CaMn4O8 (R-3m, rhombohedral)
functional: r²SCAN+U
calculated band-gap energy: 0.00 eV

Ag8Se2Te (Cm, monoclinic)
functional: r2SCAN
calculated band-gap energy: 0.00 eV

IrLiO8S2 (C2/m, monoclinic)
functional: HSE06
calculated band-gap energy: 3.64 eV

Ba4GaAs4 (P42/nmc)
functional: HSE06
calculated band-gap energy: 0.00 eV

Cu2In2O5 (Pna2_1, orthorhombic)
functional: HSE06
calculated band-gap energy: 2.46 eV

Ag5CuSe4 (Immm)
functional: HSE06
calculated band-gap energy: 0.00 eV

Fe4HfZn8 (I4/mmm, tetragonal)
functional: r2SCAN
calculated band-gap energy: 0.00 eV

ClMoNdO4 (Pbam, orthorhombic)
functional: r2SCAN
remark: 4f levels left out
calculated band-gap energy: 2.93 eV

CrS4Sb (C2/m, monoclinic)
functional: r²SCAN+rVV10
calculated band-gap energy: 0.54 eV

AuGdLa2O6 (P-1, triclinic)
functional: HSE06
calculated band-gap energy: 3.42 eV

C10H8CaO11Zn (P2/c)
functional: HSE06
calculated band-gap energy: 4.00 eV

RhRu2Sc3Sn3 (P-62m, hexagonal)
functional: HSE06
calculated band-gap energy: 0.00 eV

InNa3O8P2 (P2_1/c, monoclinic)
functional: HSE06
calculated band-gap energy: 5.50 eV

Ca3CeMn4O12 (Pm, monoclinic)
functional: HSE06
calculated band-gap energy: 0.00 eV

CsPtSn2 (Cmcm)
functional: HSE06
calculated band-gap energy: 0.00 eV

EuGaO6Te (P-31c, trigonal)
functional: HSE06
calculated band-gap energy: 3.28 eV

Gd2LiRbS4 (Cmcm, orthorhombic)
functional: HSE06
calculated band-gap energy: 2.82 eV

Li2ScPaSe4 (P2/m)
functional: HSE06
calculated band-gap energy: 0.00 eV

AmB4Cr3O12 (C2, monoclinic)
functional: HSE06
calculated band-gap energy: 3.34 eV

MgAu12Zn6 (R-3)
functional: r2SCAN
calculated band-gap energy: 0.00 eV

Mn3Cr3O8 (C2/m)
functional: HSE06
calculated band-gap energy: 2.57 eV

Cs3IO5 (Cmcm, orthorhombic)
functional: GW (G₀W₀@r²SCAN)
calculated band-gap energy: 5.06 eV

Mo6SnTe6 (C2/m, monoclinic)
functional: HSE06
calculated band-gap energy: 0.00 eV

K2VCl6 (Pnnm)
functional: r²SCAN+U+rVV10
calculated band-gap energy: 0.94 eV